Compound & Space group & Case & Functional & Result \\
\hline
PtCaGe & #44 & substitutional Zn on the Pt site, sublattice concentration 1/8 & r²SCAN+SOC & N(E) within ~0.4 eV of EF 0.292 states/eV per atom \\
Ta₂CSeS & #10 & - & LDA & N(E) within ~0.4 eV of EF 0.241 states/eV per atom \\
YScCu2Ga2 & P-3m1 & Pb substituting for Ga, 1 in 12 & HSE06 & N(E) within ~0.4 eV of EF 0.373 states/eV per atom \\
Rh₆VTa & #123 & neutral H in an interstitial position, supercell of 32 atoms & PBEsol & N(E) within ~0.4 eV of EF 0.617 states/eV per atom \\
Ba3ScNb2O9 & P-3m1 & neutral O vacancy (next to 1 Nb and 1 Sc), 30-atom cell & r2SCAN & N(E) within ~0.4 eV of EF 0.280 states/eV per atom \\
Ta₄Se₅S₃ & #8 & - & rVV10 & N(E) within ~0.4 eV of EF 0.495 states/eV per atom; GH 20.64 GPa; E_Hill 53.24 GPa; highest phonon frequency at q = 0 for the cell used in the calculation 324.1 cm^-1; mixing enthalpy with respect to R3̄m TaSe₂ and R3̄m TaS₂ 0.034 meV/atom; Poisson's ratio (Hill) 0.290 \\
NiRuCa₂Ge₂ & #115 & neutral Ge-on-Ru antisite defect, supercell of 24 atoms & HISS & N(E) within ~0.4 eV of EF 0.364 states/eV per atom \\
Ti2NbCo4Ag & P2/m & - & PBEsol & N(E) within ~0.4 eV of EF 0.860 states/eV per atom; spin polarization near the Fermi level 11.97 %; maximum local spin moment 0.629 Bohr magnetons; mixing enthalpy with respect to R3̄m Ti₃Co₄Ag and R3̄m Nb₃Co₄Ag -1.986 meV/atom \\